Computed values

At the DFT-r2SCAN level, tetragonal ordered Ga0.2Al0.8P (I-4, #82) (remark: doubtful) shows a conduction-band effective mass of 0.33 m_0.
At the DFT-r2SCAN level, monoclinic ordered BeHg0.5Zn0.5S2 (Cm, #8) shows a conduction-band effective mass of 0.24 m_0.
According to OFR2, BeCdSe2 (Pmc21) has a conduction-band effective mass of 0.16 m_0.
According to DFT-r2SCAN, SrCaAuAs (F-43m) has a conduction-band effective mass of 0.16 m_0.